Formula	Symmetry	Case	Method	Remark	ω_max(Γ) [1/cm]
ZrAgZnC2	I-4m2	at a pressure of 3 GPa	DFT (PBE)	without LO-TO splitting	636